formula & symmetry & functional & result \\
\hline
Ga3AlN4 & Pmn21 & MPB, on r2SCAN with the gap of HSE06 & minimum pitch between two waveguides at 532 nm 773 nm \\
In4SbP3 & P-43m & r2SCAN+rVV10 & D$_{calc}$ 5.07 g cm⁻³; ΔE vs. competing phases 43 meV/atom; cohesive energy 3.27 eV per atom \\
V$_2$NbO$_7$ & Pa$\bar{3}$, no. 205 & r2SCAN+DMFT at 600 K & relative change in resistivity for a tenfold reduction in the assumed scattering rate 65 % \\
CuNi$_3$ & I4/mmm, no. 139 & DFT (r2SCAN) & cell volume per atom 10.7 Å3/atom \\